Computed values

Formula, Space group, Method, Result
monoclinic K2 O6 Rb3 U1, C2/m, hybrid DFT (HSE06), magnitude of the largest O magnetic moment within atomic spheres 0.17 μB
trigonal Li1 Ni1 O8 Tc2, P-3m1, hybrid DFT (HSE06), magnitude of the largest Ni magnetic moment within atomic spheres 1.67 μB; magnitude of the largest Tc magnetic moment within atomic spheres 0.21 μB